Computed values

HSE06 hybrid DFT gives B on C's site next to Mg on C's site in C (Fd-3m) (charge +1, spin 1, about C3v symmetry, nucleus: C with 4 C at 1.53 to 1.54 Å, 3.74 Å from the atom with the most spin, mean of 6 alike) a smallest-magnitude principal value of the ¹³C hyperfine tensor of 1.47 MHz, a middle principal component of the carbon-13 HFC tensor (ordered by magnitude) of 1.60 MHz, a ¹³C hyperfine principal value Azz (largest in magnitude) of 3.78 MHz and a part of the ¹³C hyperfine constant a_iso due to core-electron spin polarization of -0.59 MHz.
HSE06 hybrid DFT predicts that an O–Mg defect pair (Oᵢ–Mg_Si) in 4H-carborundum (4H polytype, charge -1, spin 1/2, on the quasi-cubic site of Si, about Cs symmetry, nucleus: C with 4 Si at 1.86 to 1.90 Å, 2.83 Å from the atom with the most spin, mean of 2 alike) has a smallest-magnitude principal value of the ¹³C hyperfine tensor of 16.7 MHz, a middle principal component of the carbon-13 HFC tensor (ordered by magnitude) of 17.0 MHz, a ¹³C hyperfine principal value Azz (largest in magnitude) of 28.7 MHz and a part of the ¹³C hyperfine constant a_iso due to core-electron spin polarization of -3.65 MHz.